DFT results

At the r²SCAN level, the W interstitial (W_i) in 4H-SiC (net magnetization 1 μB (q = +3), 0 μB (q = +2)) (remark: this method missed its lab check) shows a transition level ε(+3/+2) measured from the VBM of 0.24 eV and a transition level ε(+3/+2) measured down from the CBM of 2.37 eV.